Calculations on ZnAl₁₀O₁₆ (R3m) with r2SCAN yield a D_calc of 3.93 g cm⁻³, an E_compound − E_competing phases of 29 meV per atom and an E_coh of 6.24 eV per atom.